crystal & symmetry & theory & formation energy from the elements [eV/atom] \\
\hline
InBP2 & P3m1 & MACE-MPA-0 (machine-learned potential) & 0.16 \\